## bond scission of adsorbed CH3CHCH that gives CH3CCH* and H* on ruthenium (10-15)
harmonic transition-state theory on optB88-vdW//rev-vdW-DF2 results
remark: the same calculation in rev-vdW-DF2 missed its lab check on barriers
lg(k_fwd/s⁻¹) at 200 °C: 12.0
lg(k_fwd/s⁻¹) at 300 °C: 12.2
lg(k_fwd/s⁻¹) at 400 °C: 12.4
common logarithm of the rate constant of the back reaction in s⁻¹ per site, at 300 °C and unit coverages: 5.0

## the reaction MoOCl4* → MoOCl3* + Cl* on Mo(110) precovered with 10.7 NH per nm², 1.12 nm² cell
harmonic transition-state theory on optB88-vdW//rev-vdW-DF2 results
remark: the same calculation in rev-vdW-DF2 missed its lab check on clean surfaces' barriers; the layer rearranges into a higher form than its reference, and a lower one may exist; may be too fast, as any rise to the separated fragments isn't counted
lg(k_fwd/s⁻¹) at 200 °C: 9.6
lg(k_fwd/s⁻¹) at 300 °C: 10.1
lg(k_fwd/s⁻¹) at 400 °C: 10.5
log10 γ (reaction probability per gas-phase collision with the surface, no blocking by the layer, 300 °C): 0.0

## NH3* dissociation into NH2* + H* on the Rh(111) surface at an acac coverage of 1.9 nm⁻², 1.57 nm² cell, acac: acetylacetonate
harmonic transition-state theory on optB88-vdW//rev-vdW-DF2 results
remark: the same calculation in rev-vdW-DF2 missed its lab check on clean surfaces' barriers
lg(k_fwd/s⁻¹) at 200 °C: -0.7
lg(k_fwd/s⁻¹) at 300 °C: 1.7
lg(k_fwd/s⁻¹) at 400 °C: 3.5
common logarithm of the rate constant of the back reaction in s⁻¹ per site, at 300 °C and unit coverages: 4.5

## reaction IrO* → Ir* + O* on Ir(111) precovered with 7.8 O per nm², lateral cell area: 1.03 nm²
harmonic transition-state theory on RPBE//rev-vdW-DF2 results
remark: may be too fast, as any rise to the separated fragments isn't counted
lg(k_fwd/s⁻¹) at 200 °C: -16.6
lg(k_fwd/s⁻¹) at 300 °C: -11.6
lg(k_fwd/s⁻¹) at 400 °C: -8.0